When AlAsSe [P2_1/m] is calculated with r²SCAN+rVV10 (remark: doubtful: it includes the strain energy of another functional's geometry), the formation energy is -0.6 eV/atom. When TiCrIr6 [P4/mmm] is calculated with LDA, the net magnetic moment is 0.0 μB/atom. We ran PET-OMAD-S (machine-learned potential) on Al3B2As5 [Imm2] and found that its shear modulus (Hill average) is 50.91 GPa, its Young's modulus (Hill average) is 127.5 GPa, its Poisson's ratio (Hill average) is 0.252, its Vickers hardness (empirical estimate) is 7.687 GPa, its longitudinal speed of sound in a polycrystal is 6.046 km/s and its transverse speed of sound in a polycrystal is 3.480 km/s. When Ga2BPAs2 [Imm2] is calculated with rSCAN, the mean electron effective mass is 0.30 m_e. When Ba5SrLa2In8 [I4/mmm] is calculated with PET-MAD-S 1.6 (machine-learned potential), the volume is 36 Å³/atom. We ran HSE06 on FePdNi [C2/m] (remark: doubtful: it relaxed to a cell whose proportions differ from the given one's by over 8%) and found that its net magnetic moment is 1.5 μB/atom. When ZrTiIr4Cu2 [P4/mmm] (at 8 GPa) is calculated with PBEsol, the volume is 14 Å³/atom. We ran PBEsol on Sc2Fe4SiGeC2 [Amm2] (remark: doubtful: the average over energy may be far from the value at the Fermi level itself, and can even change the other way) and found that its density of states within about 0.2 eV of the Fermi level is 0.896 states/eV per atom.